isolated slab with 6 metal-atom layers built from bulk antipolar Pbca Hf$_{0.5}$Zr$_{0.5}$O$_{2}$ in the (001) orientation, indexed on a 10.0 × 5.2 × 5.1 Å cell, Hf and Zr in alternate planes, with 2 HF taken up on each face per 53 Å² cell by LDA on r2SCAN+rVV10 geometries (remark: not checked against measurements; the bare film is only metastable) -> [E(slab + n HF) − E(bare slab) − n E(HF)]/n -2.958 eV
isolated slab with 6 metal-atom layers built from bulk antipolar Pbca HfO$_{2}$ in the (010) orientation, indexed on a 10.0 × 5.2 × 5.0 Å cell, with 2 × (O replaced by 2 F) on each face per 50 Å² cell by PBEsol on r2SCAN+rVV10 geometries (remark: not checked against measurements; the bare film is only metastable) -> substitution energy per O replaced with 2 F, relative to the clean slab, with HF as reactant and H$_{2}$O as by-product (negative if exothermic) -2.799 eV
freestanding (011)-oriented ZrO$_{2}$ thin film 8 cation layers thick, cut from the ferroelectric orthorhombic Pca2_1 phase, polar axis c, with 1 × (3 O replaced by 2 N) on each face per 38 Å² cell by LDA on r2SCAN+rVV10 geometries (remark: not checked against measurements; includes the effect of the field from its faces' net charge; the bare film is only metastable) -> E$_{sub}$ per 2 N replacing 3 O (bare film reference, NH$_{3}$ source, H$_{2}$O by-product, negative if favorable) 4.174 eV
a free-standing (0001) film of 6 cation layers cut from wurtzite (P63mc) ZnO, 2×2 cell, with 1 × (Cl⁻ added on the positive face and H⁺ added on the negative face) per 36 Å² cell by r2SCAN on r2SCAN+rVV10 geometries (remark: not checked against measurements; unsure, as the film's gap is nearly or fully closed in r2SCAN+rVV10; includes the effect of the field from its faces' net charge; the bare film is only metastable) -> E(products) − E(reactants) per pair of charges put on the faces when the bare slab takes up HCl -4.608 eV